| crystal | symmetry | method | G_VRH [GPa] | Hill-averaged Young's modulus [GPa] | maximum zone-centre vibrational frequency of the computational cell [cm-1] | Hill-averaged Poisson ratio | vL (polycrystal) [km/s] | transverse sound velocity vt of the polycrystalline aggregate [km/s] |
|---|---|---|---|---|---|---|---|---|
| Ga3AlIn2Sb6 | Cm, No. 8 | MACE-MPA-0 (machine-learned potential) | 15.42 | 40.77 | 193.4 | 0.322 | 3.016 | 1.546 |